DFT results

* CrNi$_{6}$O$_{8}$ (Fm-3m): r2SCAN+U ρ 6.10 g/cm3, formation energy ΔE$_{cp}$ relative to the most competing phases 44 meV per atom
* Li8(NO3)6(O2) (C2/c): r2SCAN+rVV10 ρ 2.43 g/cm3, formation energy ΔE$_{cp}$ relative to the most competing phases 19 meV per atom, E$_{coh}$ 4.01 eV atom⁻¹
* HgGeS (Cmc21): r2SCAN+rVV10 ρ 6.93 g/cm3, formation energy ΔE$_{cp}$ relative to the most competing phases 67 meV per atom, E$_{coh}$ 2.74 eV atom⁻¹
* Mg$_{4}$N$_{12}$OP$_{6}$ (I-43m): DFT-r2SCAN ρ 2.94 g/cm3, formation energy ΔE$_{cp}$ relative to the most competing phases -44 meV per atom, E$_{coh}$ 4.88 eV atom⁻¹
* rock-salt LaN: DFT-r2SCAN ρ 6.80 g/cm3, formation energy ΔE$_{cp}$ relative to the most competing phases 12 meV per atom, E$_{coh}$ 5.88 eV atom⁻¹; vs expt.: density 6.9 g/cm³ (X-ray density), cohesive energy 1205 kJ/mol (heats of formation)
* BaBiCd$_{2}$Sb (Pnma): rev-vdW-DF2 ρ 7.09 g/cm3, formation energy ΔE$_{cp}$ relative to the most competing phases 38 meV per atom, DOS at the Fermi level 0.01 per eV per atom
* ScSiSe3 (P-31m): r2SCAN+rVV10 ρ 4.22 g/cm3, formation energy ΔE$_{cp}$ relative to the most competing phases 1 meV per atom, E$_{coh}$ 4.64 eV atom⁻¹
* LiMgAgSi (F-43m): r2SCAN+rVV10 ρ 4.45 g/cm3, E$_{coh}$ 2.97 eV atom⁻¹, DOS at the Fermi level 0.115 per eV per atom
* Cr$_{2}$Ge$_{2}$Ni$_{2}$O$_{9}$ (P-3c1): r2SCAN+U ρ 5.81 g/cm3, formation energy ΔE$_{cp}$ relative to the most competing phases 60 meV per atom
* CsAuZn (R-3m): DFT-r2SCAN ρ 6.34 g/cm3, E$_{coh}$ 2.09 eV atom⁻¹, DOS at the Fermi level 0.34 per eV per atom
* GeInPSi (Pmm2): r2SCAN+rVV10 ρ 4.42 g/cm3, formation energy ΔE$_{cp}$ relative to the most competing phases 37 meV per atom, E$_{coh}$ 3.91 eV atom⁻¹
* N$_{2}$S$_{2}$ScZr$_{2}$ (R-3m): rev-vdW-DF2 ρ 4.85 g/cm3, formation energy ΔE$_{cp}$ relative to the most competing phases 73 meV per atom, DOS at the Fermi level 0.29 per eV per atom
* beta-HgS (F-43m): r2SCAN+rVV10 ρ 7.54 g/cm3, E$_{coh}$ 2.11 eV atom⁻¹, DOS at the Fermi level 0.004 per eV per atom; vs expt.: density 7730 kg/m³ (β, 298 K), cohesive energy 95 kcal/mol, or 2.06 eV per atom (four-coordinate structure)
* Ba2AuSb (Fm-3m): r2SCAN+rVV10 ρ 7.12 g/cm3, formation energy ΔE$_{cp}$ relative to the most competing phases 12 meV per atom, E$_{coh}$ 3.85 eV atom⁻¹
* O$_{9}$Sn$_{2}$Ta$_{2}$ (P2/m): DFT-r2SCAN ρ 6.90 g/cm3, formation energy ΔE$_{cp}$ relative to the most competing phases 62 meV per atom, E$_{coh}$ 6.16 eV atom⁻¹
* GeSiTe$_{3}$ (R-3): r2SCAN+D4 ρ 5.51 g/cm3, formation energy ΔE$_{cp}$ relative to the most competing phases 13 meV per atom, DOS at the Fermi level 0.38 per eV per atom